Computed values

When monoclinic Ag₅PdSe₅ in C2/m is calculated with DFT (r2SCAN), the mean Bader charge on silver atoms is 0.36 e, the mean Bader charge on palladium atoms is 0.31 e and the mean Bader charge on selenium atoms is -0.42 e. When SrGdCuSe2S in Cmcm is calculated with DFT (r2SCAN), the mean Bader charge on strontium atoms is 1.54 e, the mean Bader charge on gadolinium atoms is 1.85 e, the mean Bader charge on copper atoms is 0.34 e, the mean Bader charge on selenium atoms is -1.23 e and the mean Bader charge on sulfur atoms is -1.28 e. We ran DFT (r2SCAN) on BaPd5 in P6/mmm and found that its mean Bader charge on barium atoms is 1.31 e and its mean Bader charge on palladium atoms is -0.26 e. We ran DFT (r2SCAN) on tetragonal Sc₂RhAl in P4/mmm and found that its mean Bader charge on scandium atoms is 1.47 e, its mean Bader charge on rhodium atoms is -1.97 e and its mean Bader charge on aluminum atoms is -0.98 e. When NiRuRhIr in R3m is calculated with DFT (r2SCAN), the mean Bader charge on nickel atoms is 0.22 e, the mean Bader charge on ruthenium atoms is 0.18 e, the mean Bader charge on rhodium atoms is -0.16 e and the mean Bader charge on iridium atoms is -0.24 e. We ran DFT (r2SCAN) on rhombohedral LaSc₂Pd₄Zn in R3̄m and found that its mean Bader charge on lanthanum atoms is 1.53 e, its mean Bader charge on scandium atoms is 1.58 e, its mean Bader charge on palladium atoms is -1.23 e and its mean Bader charge on zinc atoms is 0.23 e. We ran DFT (r2SCAN) on hexagonal Sc₂CoNi₃ in P6₃/mmc and found that its mean Bader charge on scandium atoms is 1.49 e, its mean Bader charge on cobalt atoms is -0.56 e and its mean Bader charge on nickel atoms is -0.81 e. When hexagonal RbPbSb in P6₃mc is calculated with r2SCAN+rVV10, the mean Bader charge on rubidium atoms is 0.73 e, the mean Bader charge on lead atoms is -0.01 e and the mean Bader charge on antimony atoms is -0.72 e.